{"compound": "SrIrSi", "space_group": "P4/nmm", "method": "r²SCAN+rVV10", "calculated band-gap energy [eV]": 0.0}